Calculated properties

| Formula | Symmetry | System | Theory | Result |
|---|---|---|---|---|
| tetragonal Hf1 Mn1 Zn1 | I4mm | - | DFT-PBEsol | volume 15.4 Å³ per atom |
| rhombohedral Al1 O6 Ru1 Sc2 | R-3 | - | rSCAN | largest spin moment on one atom 0.852 μB |
| monoclinic C1 Fe2 La1 Si2 Y1 | Cm | ε_[010] = +2.4%, uniaxial | r²SCAN+SOC | density of states within about 0.2 eV of the Fermi level 0.440 states/eV per atom |
| rhombohedral As3 In7 N1 P3 | R3m | - | DFT-r2SCAN | volume 25.3 Å³ per atom |
| monoclinic Ba1 O2 Ta1 | C2/m | - | vdW-DF-C09 | energy of formation -2.14 eV per atom |
| trigonal Ba2 Mn1 O3 | P-3m1 | - | rMS-RPBEl | net moment 0.83 μB per atom |
| rhombohedral Cd3 Mg2 S2 Te3 | R3m | - | DFT-HSE06 | calculated band gap 1.33 eV |
| trigonal Ba1 Ca2 Cu1 O8 Si2 | P-3m1 | - | revTPSS | volume 12.5 Å³ per atom |
| Hf3Br2Cl4 | P3m1 | - | r²SCAN+D3(BJ) | hole mass (harmonic mean over directions) 0.562 m_e |
| hexagonal Ge1 Hf1 | P63/mmc | - | optB88-vdW | volume 20.9 Å³ per atom |
| tetragonal Al5 Co2 Ir2 Rh1 | P4/mmm | - | DFT-HSE06 | calculated band gap 0.00 eV |
| tetragonal Ge1 Hf2 | I4/mcm | - | DFT-r2SCAN | density of states within about 0.2 eV of the Fermi level 0.367 states/eV per atom |
| tetragonal Co1 Ga2 Ni1 | P4/mmm | P4/mmm-type order, 11% pairs of dissimilar atoms | DFT-HSE06 | calculated band gap 0.00 eV |
| trigonal As1 Au2 Ca2 Sb1 | P3m1 | - | DFT-PBEsol | density of states within about 0.2 eV of the Fermi level 0.065 states/eV per atom |
| In4GaAs4Sb | R3m | - | DFT-PBEsol | energy of formation -0.18 eV per atom |
| monoclinic Ru1 Se4 | C2/m | +3% biaxial strain parallel to (001) | OFR2 | density of states within about 0.2 eV of the Fermi level 0.294 states/eV per atom |